Calculated properties

Ni7Ag in Fm-3m (on the lattice of Pd7Ag) was studied in HSE06 hybrid DFT, where its spin polarisation of the electronic states near the Fermi level equals -5.15 % and its maximum local spin moment equals 0.902 μB. Within DFT (PBEsol), InCrO₂ in R3̄m, no. 166 (+1.5% (112̄0) biaxial strain) (remark: doubtful) is found to have a spin polarisation of the electronic states near the Fermi level of 70.90 %. Ni₆SiGa in P4/mmm, no. 123 was studied in HISS, where its spin polarisation of the electronic states near the Fermi level equals 98.90 % and its maximum local spin moment equals 0.670 μB. VFeSb in P6₃/mmc, no. 194 (ε_[11̄00] = +3%, uniaxial) was studied in HSE06 hybrid DFT (remark: doubtful), where its spin polarisation of the electronic states near the Fermi level equals 4.71 % and its maximum local spin moment equals 2.569 μB. CoCuAg8 in Cmmm (on the lattice of CoCuPt8) was studied in r²SCAN+rVV10, where its spin polarisation of the electronic states near the Fermi level equals -7.82 % and its maximum local spin moment equals 1.921 μB. Cr5FeIr2N2 in I4/mmm was studied in DFT (PBEsol), where its spin polarisation of the electronic states near the Fermi level equals 7.47 %, its Hill-averaged shear modulus GH equals 187.8 GPa, its aggregate Young's modulus Y (VRH) equals 460.5 GPa, its maximum zone-centre vibrational frequency of the computational cell equals 721.6 cm⁻¹, its isotropic Poisson ratio (VRH) equals 0.226 and its polycrystalline longitudinal sound velocity equals 6.830 km s⁻¹. Mo₃Ni in Pm3̄n, no. 223 (same cell size and shape as Ta₃Ni) was studied in HISS, where its spin polarisation of the electronic states near the Fermi level equals 6.87 % and its maximum local spin moment equals 0.974 μB. Within HSE06 hybrid DFT, Ti₂Zn in P6₃/mmc, no. 194 (same cell size and shape as Ti₂Al) is found to have a spin polarisation of the electronic states near the Fermi level of 12.41 % and a maximum local spin moment of 1.218 μB. Nb₂VAu₉ in P3̄m1, no. 164 was studied in r2SCAN meta-GGA, where its spin polarisation of the electronic states near the Fermi level equals 20.92 % and its maximum local spin moment equals 2.885 μB. Within r²SCAN+rVV10, NbMoSeTe3 in P3m1 (-3% biaxial strain in the (0001) plane) is found to have a spin polarisation of the electronic states near the Fermi level of -14.01 %, a maximum local spin moment of 0.501 μB, a strain energy per atom of 23.42 meV per atom and an average in-plane stress (σxx + σyy)/2 (tensile > 0) of -5.167 GPa. CaCuF₆ in R3̄, no. 148 (-0.8% (0001) biaxial strain) was studied in HSE06 hybrid DFT (remark: doubtful: the run may have ended in a false, metastable or unconverged electronic or spin state), where its spin polarisation of the electronic states near the Fermi level equals 100 % and its maximum local spin moment equals 0.866 μB. Ni₂AuCu in C2/m, no. 12 was studied in DFT (PBEsol), where its spin polarisation of the electronic states near the Fermi level equals -38.22 %, its maximum zone-centre vibrational frequency of the computational cell equals 254.8 cm⁻¹ and its maximum local spin moment equals 0.390 μB. Au₂CrO₂ in P3̄m1, no. 164 (-1% (0001) biaxial strain) was studied in r²SCAN+rVV10, where its spin polarisation of the electronic states near the Fermi level equals 86.13 %, its maximum local spin moment equals 2.381 μB, its strain energy per atom equals 2.708 meV per atom and its average in-plane stress (σxx + σyy)/2 (tensile > 0) equals -3.354 GPa. ZrCrAu8 in P4/m was studied in r²SCAN+rVV10 (remark: doubtful), where its spin polarisation of the electronic states near the Fermi level equals 33.83 %. FeIr7 in Fm-3m was studied in HSE06 hybrid DFT (remark: not the ground state), where its spin polarisation of the electronic states near the Fermi level equals -1.94 % and its maximum local spin moment equals 3.740 μB. Within r²SCAN+rVV10, CoPdAs in F4̄3m, no. 216 (same cell size and shape as RuPdAs) is found to have a spin polarisation of the electronic states near the Fermi level of -16.94 % and a maximum local spin moment of 1.403 μB. Within HSE06 hybrid DFT, dicobalt silicide in Fm3̄m, no. 225 (remark: doubtful) is found to have a spin polarisation of the electronic states near the Fermi level of -60.75 % and a maximum local spin moment of 0.721 μB. ZrPdNiGa in F4̄3m, no. 216 (same cell size and shape as ZrPdNiSn) was studied in HSE06 hybrid DFT, where its spin polarisation of the electronic states near the Fermi level equals -3.32 % and its maximum local spin moment equals 0.298 μB. Within DFT (PBEsol), MnAg₂ in P4/nmm, no. 129 (remark: not the ground state; doubtful) is found to have a spin polarisation of the electronic states near the Fermi level of 28.23 %. Within DFT (PBEsol), L12 NiPt₃ (remark: doubtful) is found to have a spin polarisation of the electronic states near the Fermi level of -44.15 %. Within TM, K₂HfRuO₆ in Fm3̄m, no. 225 is found to have a spin polarisation of the electronic states near the Fermi level of 45.42 % and a maximum local spin moment of 0.783 μB. CoPt₈ in I4/mmm, no. 139 (at 10 GPa) was studied in r2SCAN meta-GGA, where its spin polarisation of the electronic states near the Fermi level equals -17.98 % and its maximum local spin moment equals 2.308 μB. Ti2CuPd5 in I4/mmm (-1.2% biaxial strain in the (001) plane) was studied in DFT (PBEsol), where its spin polarisation of the electronic states near the Fermi level equals 45.56 %, its maximum local spin moment equals 0.369 μB, its strain energy per atom equals 3.380 meV per atom and its average in-plane stress (σxx + σyy)/2 (tensile > 0) equals -3.288 GPa. Within DFT-LDA, CoNiHg₂ in P4/mmm, no. 123 (remark: not the ground state) is found to have a spin polarisation of the electronic states near the Fermi level of -58.10 %. Within HSE06 hybrid DFT, Mn₄Ni₄BiSb₃ in P4̄3m, no. 215 (remark: doubtful) is found to have a spin polarisation of the electronic states near the Fermi level of 34.89 %. Ag₃PdNi in P2/m, no. 10 (at 16 GPa) was studied in DFT (PBEsol) (remark: doubtful), where its spin polarisation of the electronic states near the Fermi level equals -5.56 % and its maximum local spin moment equals 0.072 μB. Ca2Mn4PbGe3 in Amm2 (on the lattice of Ba2Mn4PbGe3) was studied in DFT (PBEsol), where its spin polarisation of the electronic states near the Fermi level equals -16.15 % and its maximum local spin moment equals 2.481 μB. Within DFT (PBEsol), Lu4NbV3Si4 in I-42m is found to have a spin polarisation of the electronic states near the Fermi level of 0.84 %, an elastic constant C11 of 245.5 GPa, an elastic constant C12 of 16.05 GPa, an elastic constant C13 of 76.40 GPa, an elastic constant C33 of 212.3 GPa and an elastic constant C44 of 77.19 GPa. Within DFT (PBEsol), A15 iron (remark: doubtful: two programs disagree under PBEsol) is found to have a spin polarisation of the electronic states near the Fermi level of 55.96 %. MnGa₂In₆ in P6̄2m, no. 189 was studied in DFT-LDA (remark: doubtful), where its spin polarisation of the electronic states near the Fermi level equals -44.19 %. Within r²SCAN+rVV10, Y₂Mn₂CoCuGe₄ in C222, no. 21 (remark: doubtful) is found to have a spin polarisation of the electronic states near the Fermi level of 1.29 %. Within r2SCAN meta-GGA, ordered ReS₀.₅Se₀.₅Te in P3m1, no. 156 (remark: doubtful) is found to have a spin polarisation of the electronic states near the Fermi level of 48.31 %.